When the (102) surface of NaBi2FeO6 [P21] is calculated with r2SCAN+U, the γ_surf is 0.8 J/m^2. When Ni₇PtSi₈(-111) surface [P-1] (ISPIN = 1) is calculated with DFT-r2SCAN, the γ_surf is 1.7 J/m^2.